Calculated properties

A surface Ru atom (bonded to 6 Al and 4 Ru, and to C of the adsorbate; 0.1 Å above the adsorbate-free surface's top heavy atom) beside intact adsorbed CO on clean (110) surface of RuAl (coverage 1.00 per nm²) was studied in r²SCAN+rVV10, where its shortest bond length Ru-Al equals 2.57 Å, its longest bond length Ru-Al equals 2.69 Å, its shortest bond length Ru-Ru equals 3.01 Å, its longest bond length Ru-Ru equals 3.06 Å and its bond length Ru-C (to the adsorbate) equals 1.87 Å.